G₀W₀@r²SCAN, with the vacuum from r²SCAN gives the (110) surface of β-Zn2V2O7 in C2/m a quasiparticle ionisation energy (IE) from G_0W_0 of 8.44 eV and an electron affinity from one-shot GW of 4.78 eV.